Calculated properties

| formula | symmetry | measured | theory | remark | formation energy [eV/atom] |
|---|---|---|---|---|---|
| Na$_2$LaSbTe$_3$S | Pm | - | r2SCAN | - | -1.18 |
| Hf$_2$ZrVSe$_8$ | C2/m | - | BEEF-vdW | doubtful: it includes the strain energy of another functional's geometry | -1.11 |
| Al$_3$B$_3$Sb$_4$As$_2$ | P3m1 | - | PET-OMAD-S (machine-learned potential) | - | 0.22 |
| C3N | Cmmm | - | r²SCAN+rVV10 | - | -0.04 |
| Ca$_4$NiCu$_3$ | Pmm2 | - | TM | doubtful: it includes the strain energy of another functional's geometry | 0.01 |
| TiVS$_4$ | P$\bar{3}$m1 | - | LDA | doubtful | -1.26 |
| Ga$_4$AlAsN$_6$ | R3 | - | RPA@r²SCAN | - | -0.42 |
| Lu$_2$CrAlO$_6$ | P4/mmm | - | HSE06 | not the ground state | -2.95 |
| FeTa2Ga2 | P4/mbm | - | MS-PBEl | - | -0.14 |
| Ta$_3$W$_2$Si$_3$ | Imm2 | - | PBEsol | - | -0.10 |
| In$_3$Al$_2$P$_2$N$_2$As | Pm | - | SG4 | - | -0.14 |
| YIrFeB$_2$ | I$\bar{4}$m2 | - | r2SCAN | - | -0.54 |
| Ta$_2$Rh$_2$In | I4/mmm | - | PBEsol | - | -0.41 |
| NbReSTe3 | P3m1 | - | optB88-vdW | doubtful: it includes the strain energy of another functional's geometry | -0.18 |
| Ba$_4$Al$_6$O$_{12}$Te | I$\bar{4}$3m | - | rMS-RPBEl | doubtful: it includes the strain energy of another functional's geometry | -2.89 |
| Hf$_2$TaW$_6$ | C2/m | - | MS2 | doubtful: it includes the strain energy of another functional's geometry | 0.05 |
| YReNi$_4$ | F$\bar{4}$3m | - | rMS-RPBEl | - | 0.05 |
| ZrPt7 | Fm-3m | - | PET-OMAD-S (machine-learned potential) | - | -0.51 |
| ScHfZr$_2$N$_4$ | P2/m | - | SevenNet-l3i5 (machine-learned potential) | - | -1.82 |
| CsNaBi$_3$ | Fmmm | - | PET-OMAD-S (machine-learned potential) | - | -0.20 |
| K$_2$In$_2$O$_2$TeS | Pmm2 | - | PBEsol | - | -1.02 |
| La$_3$YIn$_4$ | P4/mmm | - | HSE06 | doubtful: it includes the strain energy of another functional's geometry | -0.64 |
| ordered Ga$_{0.5}$Al$_{0.5}$P$_{0.75}$Sb$_{0.25}$ | R3m | - | MS-B86bl | - | -0.36 |
| LaPd4Ga | Cmmm | - | PET-OMat-S (machine-learned potential) | - | -0.81 |
| SnS | P2$_1$/m | SnS (Pnma): formation enthalpy -105 kJ/mol | MACE-MPA-0 (machine-learned potential) | doubtful: it includes the strain energy of another functional's geometry | -0.43 |
| Ni$_6$Ag$_2$SnPb$_{11}$ | Pm | - | SOGGA11 | doubtful: it includes the strain energy of another functional's geometry | -0.03 |
| C24H15F6O8PS8 | P-1 | - | SevenNet-l3i5+D3(BJ) (machine-learned potential) | doubtful: the cell isn't fully relaxed | -0.52 |
| ordered Y$_2$Se$_{0.5}$Te$_{2.5}$ | C2/m | - | MACE-MPA-0 (machine-learned potential) | - | -1.47 |
| Pd2CuSn4 | R-3m | - | PET-MAD-S 1.6 (machine-learned potential) | - | -0.27 |
| Mn2InAl | P4/mmm | - | optB86b-vdW | doubtful: the cells may differ in a second way, such as a distortion that only some of them made, so their differences needn't come from the stated change | 0.01 |
| Ta$_3$Au$_2$ | I4/mmm | - | PBEsol | - | -0.18 |
| Fr3CsBrCl3 | Amm2 | - | mBEEF | - | -2.17 |